DFT results

PBEsol run on rhombohedral sodium cobalt fluoride (NaCoF6) (R-3) (remark: doubtful: two programs disagree under PBEsol) finished: volume = 13 A^3/atom
HISS run on monoclinic Ag2SiS3 (Cc), uniaxially strained by -2% along [010] finished: calculated energy band gap = 3.1 eV
SCAN run on trigonal intermetallic MgYAl4 (P-3m1) finished: volume = 19 A^3/atom
r2SCAN+D3(BJ) run on orthorhombic rubidium palladium selenide (Rb2Pd3Se4) (Fmmm) (remark: doubtful) finished: ε_s = 10
HSE06 run on L12 Pd3Cu finished: E_f = -0.1 eV/atom
vdW-DF-cx run on BeCd3S2Se2 (R3m) finished: calculated energy band gap = 0.8 eV
PBEsol run on rhombohedral intermetallic Ca2Cu3Sn (R-3m) (remark: without LO-TO splitting) finished: highest phonon wavenumber at q = 0 (without LO–TO splitting) = 211 cm⁻¹
LDA run on Hf2S3 (R-3m) finished: volume = 19 A^3/atom
r2SCAN+rVV10 run on hexagonal intermetallic WPd3 (P6_3/mmc), using the WRh3 cell parameters finished: DOS within ~0.2 eV of E_F = 0.771 states/eV per atom
r2SCAN run on tetragonal hafnium nickel silicide (HfNiSi) (P4/nmm) finished: DOS within ~0.2 eV of E_F = 0.479 states/eV per atom
MACE-MPA-0 (machine-learned potential) run on orthorhombic intermetallic ScTaIr2 (Cmmm) (remark: without LO-TO splitting) finished: highest phonon wavenumber at q = 0 (without LO–TO splitting) = 213 cm⁻¹
HSE06 run on monoclinic ordered CdS0.75Te0.25 (Cm) finished: lattice parameter a = 15.81 Å, unit-cell edge length b = 4.288 Å, c-axis length = 7.407 Å, crystallographic density D_x = 5.037 g/cc, mean distance to the closest neighbouring atom = 2.588 Å, lattice parameter β (conventional cell) = 117.8 deg
r2SCAN run on RbHgGaF6 (P312) finished: CBM effective mass = 0.77 m_e
LDA run on rhombohedral magnesium aluminum bismuth oxide (Mg2AlBiO6) (R3) finished: CBM effective mass = 0.40 m_e
LAK run on trigonal CrMoSi4C6 (P3m1) finished: magnetic moment = 0.2 Bohr magnetons per atom
EAM (force field) run on chi-WCo3, (10-10) biaxial strain, ε = +3% finished: strain energy per atom = -61.52 meV per atom, average in-plane stress (tensile positive) = -0.596 GPa
PBEsol run on Y6BiO12 (R-3), -0.8% uniaxial strain along [0001] (remark: without LO-TO splitting) finished: highest phonon wavenumber at q = 0 (without LO–TO splitting) = 619 cm⁻¹
r2SCAN run on tetragonal magnesium silver tin selenide (MgAg2SnSe4) (P-42m), uniaxially strained by +1.5% along [001] finished: volume = 27 A^3/atom
PBEsol run on orthorhombic intermetallic Ta2Ru3Al (Cmmm) finished: wavenumber of the lowest-lying optical phonon at the Brillouin zone centre (negative if imaginary) = 89.72 cm⁻¹, λ_e-ph = 0.883, average distance an electron travels between collisions at 300 K = 2.747 nm
PBEsol run on monoclinic rubidium lithium zinc sulfide (RbLiZnS2) (C2/c), (100) biaxial strain, ε = +3% finished: volume = 22 A^3/atom
AM05 run on monoclinic intermetallic CaNi3ZnAl (P2/m), uniaxially strained by -1.5% along [100] finished: volume = 14 A^3/atom
r2SCAN run on orthorhombic intermetallic YZn2Ga (Amm2) finished: lattice parameter a = 6.505 Å, unit-cell edge length b = 4.395 Å, c-axis length = 10.18 Å, crystallographic density D_x = 6.606 g/cc, mean distance to the closest neighbouring atom = 2.664 Å
r2SCAN+SOC run on rhombohedral In3Al2As4Sb (R3m) finished: volume = 27 A^3/atom
PET-MAD-S 1.6 (machine-learned potential) run on hexagonal intermetallic CdZnSn (P6_3mc) finished: E_f = 0.1 eV/atom